## an extra P atom in amorphous W2C, relaxed from the largest voids, mean over sites
PBEsol on r2SCAN geometries results
remark: the same calculation in r2SCAN missed its lab check; a learned potential made the glass; the glass settled further at some sites; single hops understate the barrier to diffusion
min Em (single hop): 1.73 eV

## the gas-phase dissociation MgCpPh⁻ → MgCp + Ph⁻
ωB97M-V//ωB97X-D3(BJ) results
remark: not checked against measurements
dissociation energy (T = 0 K): 2.15 eV